When randomly distributed O interstitials in TiSi (Pnma, orthorhombic) (3.1 per 100 lattice sites) is calculated with DFT-PBEsol, the closest O···O contact is 2.48 Å, the minimum interatomic distance r_min for O-Si pairs is 1.68 Å, the minimum interatomic distance r_min for O-Ti pairs is 1.96 Å, the closest Si···Si contact is 2.31 Å, the minimum interatomic distance r_min for Si-Ti pairs is 2.45 Å and the closest Ti···Ti contact is 3.02 Å.
When randomly distributed O interstitials in Al3Ti (I4/mmm, tetragonal) (D022 structure, 3.1 per 100 lattice sites) is calculated with DFT-PBEsol, the closest O···O contact is 2.53 Å, the minimum interatomic distance r_min for O-Ti pairs is 2.00 Å, the minimum interatomic distance r_min for O-Al pairs is 1.78 Å, the closest Ti···Ti contact is 3.62 Å, the minimum interatomic distance r_min for Ti-Al pairs is 2.55 Å and the closest Al···Al contact is 2.63 Å.